Simulation summary

Al2Ag3Co2 (C2/m), under biaxial strain of -2.4% in the (001) plane / WC / density of states within about 0.2 eV of the Fermi level 0.715 states/eV per atom
In2Ir2Ca (I4/mmm), under uniaxial strain of +3% in the [001] direction, other dimensions fixed / r2SCAN meta-GGA / mean distance to the nearest neighbour 2.753 Å / shortest distance from Ir to its first shell of neighbours 2.452 Å / longest distance from Ir to its first shell of neighbours 2.752 Å
BaBi2O4 (R-3m) / rev-vdW-DF2 / calculated band gap 2.4 eV
FeCo2Si (P42/mmc) / DFT (PBEsol) / density 7.878 g/cm³ / mean distance to the nearest neighbour 2.374 Å / lattice constant a 5.590 Å / lattice constant c 5.445 Å